Q: What does r2SCAN-D4//ωB97X-D3(BJ) give for the complex of Zr(CH3)Cl3 with Ga(CH3)2Cl formed when ZrCl4 and Ga(CH3)3 exchange ligands in the gas phase (multiplicity = 1) (remark: not checked against measurements)?
A: The enthalpy at 298 K relative to the separated reactants is -46.6 kJ/mol.

Q: What does r2SCAN+rVV10 on rescaled r2SCAN geometries give for sulfur trapped by the rhodium vacancy in cubic RhAl (rhodium aluminide) (space group Pm-3m) (remark: not checked against measurements; the small cell strains the interstitial, raising its energy)?
A: The log10 of the vacancies per host atom needed to trap half of the S (100 °C) is -52.3, the log10 of the vacancies per host atom needed to trap half of the S (400 °C) is -29.5 and the log10 of the vacancies per host atom needed to trap half of the S (800 °C) is -18.9.

Q: What does harmonic transition-state theory on rev-vdW-DF2 give for the reaction MoCl4* + SiI3* → MoCl3* + SiClI3* on Si-terminated hexagonal MoSi2(10-11) (remark: this method missed its lab check on barriers; the surface itself rearranges; a lower path, on which other bonds change too, may exist)?
A: The log10 of the backward rate constant in s⁻¹ (300 °C, per site at unit coverages) is 2.2.

Q: What does LAK on r2SCAN geometries give for InSb:Te (F-43m, N_Te = 4.5×10²⁰ cm⁻³, 3.12% of Sb sites) (non-SOC calculation, ordered array of charge-neutral dopants, undoped r2SCAN+rVV10 cell parameters) (remark: not checked against measurements)?
A: The number of free electrons per dopant is 1.